Calculated properties

- La on Hf's site in a stack of amorphous HfO2 between TiN(001) electrodes, interface 1, 2.5 Å from the electrode's outermost plane, site bonded to 1 N and 5 O, 8.6×10¹³ /cm²: r²SCAN (remark: one site in one model; includes a wider rearrangement of the stack; another form of the defect shifts it differently; only its sign was checked against measurements) shift of the electron barrier (positive if the effective work function rises) 0.38 eV